First-principles data

With optB88-vdW//rev-vdW-DF2, we obtain for the HF adsorbate on a Mo/Si-terminated (110) slab of tetragonal MoSi₂ (remark: the same calculation in rev-vdW-DF2 missed its lab check) an adsorbate binding energy (negative = attractive) of -0.37 eV.